r2SCAN+rVV10 predicts that Ce:ZrO2 (monoclinic P21/c, 12.5% cation substitution, dopants clustered on adjacent sites) (unstrained Zr28Ce4O64 supercell) has a Q_Bader(Ce), mean of 2.41 e, a Q_Bader(Zr), mean of 2.68 e and a Q_Bader(O), mean of -1.32 e. r2SCAN+rVV10 predicts that non-polar orthorhombic (Pbcn) HfO2 with Ce on 6.25% of the cation sites (clamped to the polar phase's (001) plane at -1% biaxial strain, in its own lowest orientation, one quasi-random Hf30Ce2O64 cell) has a Q_Bader(Ce), mean of 2.44 e, a Q_Bader(Hf), mean of 2.74 e and a Q_Bader(O), mean of -1.36 e. r2SCAN+rVV10 gives Ce-alloyed polar Pca2₁ ZrO2 with Ce on 6.25% of cation sites ((001) film, +1% biaxial strain, one Zr30Ce2O64 SQS) a Q_Bader(Ce), mean of 2.42 e, a Q_Bader(Zr), mean of 2.69 e and a Q_Bader(O), mean of -1.34 e.